CSe$_2$ (carbon diselenide) in No. 205, pressurized to 3 GPa by DFT (PBEsol) (remark: doubtful: it includes the strain energy of another functional's geometry) -> H − H(P42/mnm) -16.58 meV/atom